Computed values

We ran HSE06 on SrTiF$_{6}$ (strontium hexafluorotitanate) (Fm$\bar{3}$m) and found that its ΔH$_{f}$ is -3.8 eV/atom.
When Ta$_{3}$Co$_{3}$Rh$_{2}$ (Amm2) is calculated with PBEsol, the ΔH$_{f}$ is -0.3 eV/atom.